First-principles data

Within r2SCAN+rVV10, Ba2YInS5 (Cmc2_1) is found to have an electron effective mass of 0.35 m_0.

BiCrSbO6 (P4_2nm) was studied in HSE06, where its calculated energy gap equals 0.83 eV.

NaCuNiF6 (P-31c) was studied in r2SCAN+U, where its V_zz(Na) equals -0.25 ×10²¹ V/m², its (V_xx − V_yy)/V_zz at the Na site equals 0.00, its Na quadrupolar coupling constant C_Q (absolute value) equals 0.636 MHz, its position of the highest-frequency peak in the sodium NQR spectrum equals 0.318 MHz, its V_zz(Cu) equals -0.164 ×10²¹ V/m² and its (V_xx − V_yy)/V_zz at the Cu site equals 0.00.

La3S4 (I-43d) was studied in HSE06, where its calculated energy gap equals 0.00 eV.

The 121Sb Mössbauer resonance in SrSbS2F (P-1) was studied in r2SCAN+rVV10, where its ⟨δ⟩ relative to InSb equals -4.03 mm/s.

NaZnCl3 (C2/c) was studied in r2SCAN+rVV10, where its ⟨V_Bader⟩(Na) equals 9.1 Å^3, its ⟨V_Bader⟩(Zn) equals 12.6 Å^3 and its ⟨V_Bader⟩(Cl) equals 34.0 Å^3.

Ca3Sm2UP6 (C2/m) was studied in r2SCAN (remark: 4f levels left out), where its calculated E_g (direct) equals 0.74 eV, its calculated fundamental gap including spin–orbit effects equals 0.65 eV and its calculated lowest direct bandgap including spin-orbit interaction equals 0.65 eV.

Within r2SCAN, Ta4NiGa (I422) is found to have an unscreened intraband plasma energy of 3.16 eV, a first (lowest) plasmon energy of 20.21 eV, an opaque-surface solar absorptance α_sol of 43 %, a visible light transmittance of a 10 nm film of 24 %, a hyperbolic spectral bandwidth Δ(ħω) of 0.00 eV and an avg. Im ε_inter for λ from 800 to 2500 nm of 44.

Within r2SCAN shifted to the HSE06 gap, RaCa2In6O12 (P-6) is found to have a refractive index perpendicular to the c axis at 589 nm of 2.03 and a refractive index n_c at 589 nm of 2.06.

Within HSE06, HgCo(CO3)2 (R-3) is found to have a calculated energy gap of 3.18 eV.

Pd2PtAg5 (Pbam) was studied in r2SCAN, where its Im ε_inter at ħω = 3 eV equals 11 and its Im ε_inter at ħω = 5 eV equals 4.3.

Within r2SCAN, ordered Zn2Ga0.5Al0.5 (Pmmm) is found to have a volume-normalised absorption cross-section of a small spherical particle in water over 400–700 nm of 5.5 μm²/μm³ and a volume-normalised absorption cross-section of a small spherical particle in water over 700–1350 nm of 0.59 μm²/μm³.

Within r2SCAN+rVV10, C4H12N14O2 (P21/c) is found to have a modulus of rigidity of 7.1 GPa, an E-modulus of 19.0 GPa, a Poisson coefficient of 0.34, a D_calc of 1.72 g cm⁻³, a B of 18.2 GPa and a universal anisotropy index A^U of 2.5.

Within r2SCAN, YC2 (C2/m) is found to have an incompressibility of 120 GPa.

La4BiTe3 (I4/mmm) was studied in r2SCAN+rVV10, where its n(La 5d) per atom summed over filled states equals 2.1, its n(La 4f) per atom summed over filled states equals 0.2, its centre of gravity of the occupied La 4f states with respect to the Fermi energy equals -1.93 eV, its n(Bi 6s) per atom summed over filled states equals 1.5, its centre of gravity of the occupied Bi 6s states with respect to the Fermi energy equals -11.02 eV and its n(Bi 6p) per atom summed over filled states equals 3.7.

CoNiZn2 (P4/mmm) was studied in r2SCAN, where its reflectance at 450 nm equals 45 %, its reflectance at 550 nm equals 54 %, its reflectance at 633 nm equals 57 % and its reflectance at 650 nm equals 56 %.